Calculated properties

[r2SCAN meta-GGA] monoclinic HKS [P21/m], biaxially strained by +2.4% in the (001) plane, cell otherwise fixed: min. optical phonon freq. at Γ (imag. as negative) = 55.26 cm^-1, average ε_∞ = 2.648, polarization-averaged long-wavelength refractive index = 1.627
[PET-MAD-S 1.6 (machine-learned potential)] cubic RhSn2 [Fm-3m], (001) plane strained biaxially by +2%: min. optical phonon freq. at Γ (imag. as negative) = 131.7 cm^-1
[r2SCAN meta-GGA] tetragonal BaO2Y2 [I4/mmm]: min. optical phonon freq. at Γ (imag. as negative) = 34.69 cm^-1
[r2SCAN meta-GGA] CoPt2 [Immm]: min. optical phonon freq. at Γ (imag. as negative) = 102.9 cm^-1
[DFT (PBEsol)] rhombohedral In5PSb4 [R3m], (0001) plane strained biaxially by -1.5%: min. optical phonon freq. at Γ (imag. as negative) = 24.83 cm^-1
[rVV10] trigonal Mo4STe7 [P3m1], under uniaxial strain of -1% in the [0001] direction: min. optical phonon freq. at Γ (imag. as negative) = 16.15 cm^-1
[HSE06 hybrid DFT] orthorhombic BeO2Rb2 [Ibam]: min. optical phonon freq. at Γ (imag. as negative) = 45.71 cm^-1
[SG4] half-Heusler ZrNiGe [F-43m], +1.5% biaxial strain in the (001) plane: min. optical phonon freq. at Γ (imag. as negative) = 205.8 cm^-1